Simulation summary

Experiment gives CuO (C2/c) a thermal conductivity of 13.5 W/(m K) (298 K). According to Boltzmann equation in the hybrid HSE06, CuO [P3_221] (temperature: 300) (remark: without scattering by spins) has an average κL at 300 K (HSE06, BTE) of 23.05 W/(m K), a phonon thermal conductivity κph in the direction where it is lowest, from the Boltzmann equation with HSE06 at 300 K of 15.84 W/(m K) and a ratio of κL along the most conductive direction to that along the least conductive at 300 K (Boltzmann transport, HSE06) of 1.68.